isolated Ti adatom at the B-type step (triangular microfacet) on Pd(111) by r²SCAN+rVV10 (remark: this method missed its lab check on barriers; the adatom is metastable, as it's lower once it enters or rearranges the surface; the slab's magnetism may be an artefact) → hopping activation energy on the upper side of the step, on the terrace 0.103 eV, edge-diffusion activation barrier at the lower step edge (hop mechanism) 0.301 eV, step-descent barrier by hopping, from the upper step edge 1.205 eV, Ehrlich–Schwoebel barrier for hopping (step-descent saddle energy minus terrace saddle energy) 1.102 eV, Ea for step descent by exchange (initial state at the upper step edge) 0.140 eV, Schwoebel barrier for exchange at the step edge (descent saddle less terrace saddle) 0.037 eV
lone Ta adatom at a step of V(110) whose edge runs along a close-packed row by PBEsol (remark: the same calculation in r2SCAN+rVV10 missed its lab check on barriers; the adatom is metastable, as it's lower once it enters or rearranges the surface) → hopping activation energy on the upper side of the step, on the terrace 0.200 eV, edge-diffusion activation barrier at the lower step edge (hop mechanism) 0.257 eV, step-descent barrier by hopping, from the upper step edge 1.571 eV, Ehrlich–Schwoebel barrier for hopping (step-descent saddle energy minus terrace saddle energy) 1.393 eV, Ea for step descent by exchange (initial state at the upper step edge) 0.073 eV, Schwoebel barrier for exchange at the step edge (descent saddle less terrace saddle) -0.105 eV